Task: estimate the r²SCAN result for an O atom (bonded to 1 In, 1 Ga and 2 Zn; 2.59 Å from the defect) at an O vacancy holding two H (charge 0; as two H on metals; the missing O was bonded to 2 In, 1 Ga and 1 Zn; nearest metals In at 2.1 Å, Zn at 2.2 Å, Ga at 2.3 Å, In at 2.6 Å and Zn at 3.0 Å) in am-InGaZnO4 (remark: such values missed their lab check; a learned potential made the glass).
Answer: quadrupole coupling C_Q of ¹⁷O -2.64 MHz and field-gradient asymmetry η 0.87

Task: estimate the HSE06 on r²SCAN geometries result for an O atom (bonded to 1 In, 1 Ga and 1 Zn; 3.45 Å from the defect) at interstitial H (charge -1; as H on metal; nearest metals Ga at 1.5 Å, Zn at 2.5 Å, In at 2.5 Å, Ga at 3.0 Å and Zn at 3.4 Å) in amorphous oxide with a metal composition of In:Ga:Zn = 1:3:2 (remark: such values missed their lab check; a learned potential made the glass; usually not the lowest form at this charge).
Answer: quadrupole coupling C_Q of ¹⁷O 5.96 MHz

Q: What does LAK on r²SCAN geometries give for an O atom (bonded to 2 Ga and 1 Zn; 3.18 Å from the defect) at an O vacancy holding one H (charge +1; as H on metal; the missing O was bonded to 2 In and 1 Ga; nearest metals In at 2.1 Å, In at 2.1 Å, Ga at 2.8 Å, Zn at 3.7 Å and Ga at 3.9 Å) in amorphous oxide with a metal composition of In:Ga:Zn = 2:1:1 (remark: such values missed their lab check; a learned potential made the glass; includes a lasting rearrangement of the glass)?
A: The quadrupole coupling C_Q of ¹⁷O is 4.11 MHz.

Q: What does HSE06 on r²SCAN geometries give for an O atom (bonded to 1 Ga and 2 Zn; to 1 In, 1 Ga and 1 Zn without the defect; 1.48 Å from the defect) at interstitial H (charge -1; as a hydroxyl; nearest metals Zn at 2.4 Å, Zn at 2.6 Å, Ga at 2.7 Å, In at 2.8 Å and In at 2.8 Å) in amorphous oxide with a metal composition of In:Ga:Zn = 4:2:3 (remark: such values missed their lab check; a learned potential made the glass; metals trap two of the electrons, and in HSE06 such forms are almost never as stable as charge +1)?
A: The quadrupole coupling C_Q of ¹⁷O is 4.03 MHz.

Q: What does HSE06 on r²SCAN geometries give for an O atom (bonded to 1 In, 1 Ga and 2 Zn at 1.90 to 2.22 Å) in amorphous oxide with a metal composition of In:Ga:Zn = 2:2:1 (defect-free, quenched sample 7) (remark: such values missed their lab check; a learned potential made the glass)?
A: The quadrupole coupling C_Q of ¹⁷O is 1.24 MHz.